DFT results

## AlAs (aluminum arsenide), Al monovacancy (V_Al), total spin moment of 2 μB in the -1 charge state and 1 μB in the -2 charge state
DD-r2SCAN + one-dimensional multiphonon theory with HSE06 coupling results
remark: the spin is unsure; the carrier changes its orbital on the way; from an extrapolated curve; other routes probably dominate; such values missed their lab check badly, and real capture can be far faster
σp(T = 300 K) for direct multiphonon capture of a hole at a defect of charge -2: 1.2e-24 cm²

## baddeleyite-type hafnia, vacancy–Al defect pair (V_O–Al_Hf), 4-coordinate O site, mean O–Hf bond length 2.20 Å, spin-only moments 0 μB (charge -1) and 1 μB (charge -2)
r2SCAN + one-dimensional multiphonon theory with HSE06 coupling results
remark: the pair isn't bound at some charges; one charge would lose its carrier to a band; such values missed their lab check badly, and real capture can be far faster
σn (direct multiphonon, 300 K, q = -1): 3.7e-21 cm²

## β-gallium(III) oxide, vacancy–Sn defect pair (V_O–Sn_Ga), Ga site with 4 O neighbours at a mean 1.84 Å and O site with 3 Ga neighbours at a mean 1.91 Å, magnetic moment 1 μ_B at q = +2 and 0 μ_B at q = +1, metastable configuration at q = +2
DD-r2SCAN + one-dimensional multiphonon theory with HSE06 coupling results
remark: one charge is never the lowest (negative U); the pair isn't bound at some charges; the host also self-traps holes; the repulsion is overstated; such values missed their lab check badly, and real capture can be far faster
σp(T = 300 K) for direct multiphonon capture of a hole at a defect of charge +1: 1.8e-22 cm²

## AlN (aluminum nitride), O at an interstitial site (O_i), total spin moment of 0 μB in the 0 charge state and 1 μB in the -1 charge state
HISS + one-dimensional multiphonon theory with HSE06 coupling results
remark: one charge is never the lowest (negative U); the carrier changes its orbital on the way; one vibration describes it poorly; from an extrapolated curve; such values missed their lab check badly, and real capture can be far faster
σn (direct multiphonon, 300 K, q = 0): 1e-23 cm²

## HfZrO4 (Pc), C on O's site, on the O site with 2 Hf + 2 Zr neighbours at a mean 2.19 Å, net spin 0 μB at charge +4 and 1 μB at charge +3, in a metastable form at charge +4
DD-r2SCAN + one-dimensional multiphonon theory with HSE06 coupling results
remark: it has rearranged away from the named sites; the host also self-traps holes; the repulsion is overstated; depends on where the coupling is taken; such values missed their lab check badly, and real capture can be far faster
σp(T = 300 K) for direct multiphonon capture of a hole at a defect of charge +3: 1.7e-21 cm²

## Si (silicon), C–Ge defect pair (C_i–Ge_Si), total spin moment of 1 μB in the +1 charge state and 0 μB in the 0 charge state
HISS + one-dimensional multiphonon theory with HSE06 coupling results
remark: other routes probably dominate; such values missed their lab check badly, and real capture can be far faster
σn (direct multiphonon, 300 K, q = +1): 8.2e-23 cm²
σp(T = 300 K) for direct multiphonon capture of a hole at a defect of charge 0: 2.3e-17 cm²

## GaN (gallium nitride), vacancy–Mg defect pair (V_Ga–Mg_Ga), total spin moment of 2 μB in the -2 charge state and 1 μB in the -3 charge state
r2SCAN + one-dimensional multiphonon theory with HSE06 coupling results
remark: the pair isn't bound at some charges; from an extrapolated curve; such values missed their lab check badly, and real capture can be far faster
σn (direct multiphonon, 300 K, q = -2): 2.1e-20 cm²